Calculated properties

crystal & space group & theory & E_surf [J/m^2] \\
\hline
Sr12O26 & P-1 & r²SCAN, for its lowest face & 0.33 \\